CsGeI2Br (space group Pmmm) by HSE06@PBE => calculated band-gap energy 2.27 eV
GaScBN3 (space group P3m1) by HSEsol => calculated band-gap energy 3.38 eV
GeSb2Se2Te2, sheet by hybrid DFT (HSE06) => calculated band-gap energy 0.79 eV
trigonal Al1 Ga5 In2 P8 (space group P3m1) by PBEsol+D3 => calculated band-gap energy 0.71 eV